## H interstitial in 10:1:1 (In:Ga:Zn) amorphous In-Ga-Zn oxide, simulation cell of 177 atoms, sample ID 4
HSE06 results
remark: a learned potential made the glass; the activation energy is too high, to judge by measurements
E_m (long-range, from the deepest site), q = +1: 1.48 eV

## free pair of neutral antimony and lead atoms, ΔE = E_pair − ΣE_atom, lowest electronic state identified
scalar-relativistic PBE0 results
remark: not checked against measurements; lacks spin-orbit coupling, which matters here
energy relative to the separated atoms at R = 2 Å: 2.996 eV
energy relative to the separated atoms at R = 2.2 Å: -0.325 eV
energy relative to the separated atoms at R = 2.4 Å: -1.580 eV

## TaCl₄* + NH₂* formation from Ta(NH₂)Cl₄* on the (10-11) plane of ε-TaN with a terminating N layer
harmonic transition-state theory on optB88-vdW//rev-vdW-DF2 results
remark: the same calculation in rev-vdW-DF2 missed its lab check on barriers; a bond is so stretched that an adsorbate may be little more than its pieces
log10 of the forward rate coefficient in s⁻¹ at 200 °C: 10.9
log10 of the forward rate coefficient in s⁻¹ at 300 °C: 11.3
log10 of the forward rate coefficient in s⁻¹ at 400 °C: 11.6

## the gas-phase reaction Sc(acac)3 → Sc(acac)2 + acac, acac: acetylacetonato
a collision-limit estimate on PBE0-D3(BJ) results
remark: not checked against measurements; the functionals disagree widely
log10 of the upper-bound first-order rate constant (s⁻¹) in the high-pressure limit at 200 °C: -27.6
log10 of the upper-bound first-order rate constant (s⁻¹) in the high-pressure limit at 300 °C: -19.1
log10 of the upper-bound first-order rate constant (s⁻¹) in the high-pressure limit at 400 °C: -13.2

## Re1 Si1 Ta1 (space group Ima2), r2SCAN-relaxed structure, c < a < b
r2SCAN + Boltzmann transport with a constant relaxation time results
remark: this method missed its lab check on Hall coefficients for a constant mean free path
initial slope dρ_H/dB of the ordinary Hall resistivity for B ∥ a at 295 K (negative if electron-like): 11.8 ×10⁻¹⁰ m³/C
ordinary Hall coefficient R_0 at 295 K in a weak field parallel to b (negative for electron-like carriers): -14.9 ×10⁻¹⁰ m³/C
ordinary weak-field Hall coefficient at 295 K with the field along the c axis (negative for electron-like carriers): 3.55 ×10⁻¹⁰ m³/C
ordinary Hall coefficient R_0 in the weak-field limit at 295 K, averaged over directions (negative for electron-like carriers): 0.161 ×10⁻¹⁰ m³/C

## diamond cubic Si (space group Fd-3m), chlorine substitutional (Cl_{Si}), most favourable atomic arrangement for each defect charge
HSE06 results
P_min (q = 0), lowest principal value of the elastic dipole tensor P_ij (P > 0 for expansion): 5.8 eV
middle principal value of the elastic dipole tensor P_ij at q = 0 (positive = expands the crystal): 6.4 eV
maximum eigenvalue of the elastic dipole tensor P_ij for q = 0 (positive = expansive): 10.3 eV

## H-terminated Ge₀.₈₇₅Sn₀.₁₂₅(001)-(2×1) apart from the reaction site, pseudomorphically strained to Ge (−1.9%), reaction Cl* + H* → HCl(g) (recombinative desorption) at the two atoms of one dimer (Ge-Cl and Ge-H), A = 2.56 nm² per surface cell
r2SCAN+rVV10 results
remark: not checked against measurements; one random arrangement of the alloy
ΔE_rxn (separated products): 1.96 eV
reaction energy with products still adsorbed: 1.75 eV
energy cost of desorbing the gaseous product from the surface: 0.22 eV

## C1 Si1 (space group P6₃mc), one Zr atom replacing Si at a (6,2) stacking fault (double Shockley type) on the (0001) plane, 4H stacking, Zhdanov indices ordered towards the Si face, total charge 0 e
r2SCAN (VASP) results
remark: not checked against measurements
E_seg (site nearest the SF plane vs. bulk k site, negative = bound): 0.218 eV
minimum segregation energy over sites near the fault (with respect to the cubic site in the bulk, negative for attraction): 0.211 eV

## clean Cu(111), reaction [C4H9S]* + HfCp(NMe2)3 → NMe2* + [C4H9S]Hf(C5H5)(NMe2)2* (HfCp(NMe2)3 = (cyclopentadienyl)tris(dimethylamido)hafnium) at a full inhibitor layer of diethyl sulfide (bound by Et2S → C4H9S* + ½ H2; 2.7 per nm²), less one molecule per cell,, in-plane cell area 1.48 nm², pressure of the gas 10 Pa
transition-state theory on rev-vdW-DF2//r2SCAN+rVV10 results
remark: not checked against measurements; an unconfirmed saddle; the product can fall back, so it assumes a further step that takes 1 s; with estimated vibrations
log10(r_net / s⁻¹) per site at 150 °C, competing reactions neglected: -21.7
log10(r_net / s⁻¹) per site at 250 °C, competing reactions neglected: -20.5
log10(r_net / s⁻¹) per site at 350 °C, competing reactions neglected: -19.7

## clean W(110), surface W atom (bonded to 10 W, and to 2 C of the adsorbate; level with the adsorbate-free surface's top heavy atom) beside reacted W(CO)6 (split into C5O5W (on W) and CO (on W)), coverage 0.88 × 10¹⁴ cm⁻²
r2SCAN+rVV10 results
remark: other products may be lower
smallest bond length d(W–W): 2.67 angstrom
largest bonded W–W distance: 3.32 angstrom
distance from W to the nearest C atom of the adsorbate: 2.09 angstrom
longest W–C(ads) bond length: 2.43 angstrom

## interstitial molecular O₂ in amorphous gallium zinc oxide (Ga:Zn = 1:5), at a site next to a void, relaxing in charge state 0 to triplet O₂ with one O not bonded to any metal and the other bonded to Zn at 2.47 Å, Fermi level at the CBM, relative to O₂ gas
HSE06 (relaxed in HSE06) results
remark: a learned potential made the glass; not checked against measurements, and a related check on crystals missed; without dispersion; one site in one model
E_form, charge state 0: 1.16 eV
E_form, charge state -1: 0.23 eV

## the gas-phase reaction PMe3 + NH3 → PMe2(NH2) + CH4
transition-state theory on ωB97M-V//PBE0-D3(BJ) results
remark: not checked against measurements; the barrier from the reactants' complex may be much higher
log10 of the effective first-order rate constant in s⁻¹ for 100 Pa of coreactant at 200 °C: -28.4
log10 of the effective first-order rate constant in s⁻¹ for 100 Pa of coreactant at 300 °C: -22.9
log10 of the effective first-order rate constant in s⁻¹ for 100 Pa of coreactant at 400 °C: -18.9

## a-Al₂O₃ (7.2 OH/nm²), reaction [C2H3O2]* + WCl5 → Cl* + [C2H3O2]WCl4* at a full inhibitor layer of acetic acid (bound by AcOH + OH* → C2H3O2* + H2O; 5.4 per nm²), less one molecule per cell,, in-plane cell area 1.11 nm², pressure of the gas 10 Pa
transition-state theory on r2SCAN+rVV10 results
remark: not checked against measurements; from a constrained structure, not a true saddle; one patch of a glass that a learned potential made; the reference layer relaxed to a lower form; the slab has a lower form; with estimated vibrations
Arrhenius E_a of the reaction from the adsorbed state at 400 °C: 1.88 eV
log₁₀ of the Arrhenius prefactor for the surface reaction starting from the adsorbed state, in s⁻¹, at 400 °C: 13.2
log k (base 10, k in s⁻¹) for the surface reaction from the adsorbed state at 400 °C: -0.9
log10(k_rev/s⁻¹) at 400 °C: 7.8
log10 of the one-way (forward) rate per site in s⁻¹ at 400 °C, with no reverse reaction: -4.0

## amorphous InGaZnO₄ with a low mass density of 5.53 g cm⁻³, O atom (bonded to 1 In, 1 Ga and 1 Zn; 2.24 Å from the defect) at interstitial H (charge -1; as a hydroxyl; nearest metals In at 2.5 Å, In at 2.7 Å, Ga at 2.9 Å, In at 3.0 Å and Ga at 3.0 Å)
r2SCAN results
remark: such values missed their lab check; a learned potential made the glass; it may ionize in a larger cell; metals trap two of the electrons, and in HSE06 such forms are almost never as stable as charge +1
¹⁷O QCC (C_Q): 5.57 MHz
η_Q: 0.42

## adlayer of EtCp on Si-terminated CoSi2(111), in-plane cell area 1.12 nm²
rev-vdW-DF2 results
remark: a forced packing, past saturation
work function at a coverage of 5.4 per nm²: 3.76 eV
mean atoms-in-molecules (Bader) net charge per adsorbate at 5.4 per square nanometre: -0.71 e

## lone Cs atom on free-standing graphene with a 4-vacancy cluster comprising one C site and its three adjacent sites
r2SCAN+rVV10 results
remark: this method missed its lab check
binding energy at the global-minimum site with respect to the free atom, positive if bound: 3.29 eV
E_TS (through-sheet penetration, free atom = 0): 3.30 eV
energy at the most stable site relative to bulk Cs: -2.51 eV
saddle-point energy for Cs permeation through the sheet, relative to bulk Cs: 4.07 eV
energy at the most stable site relative to an adatom on the pristine sheet: -1.54 eV
energy relative to an adatom on the pristine sheet at the transition state for passing through: 5.04 eV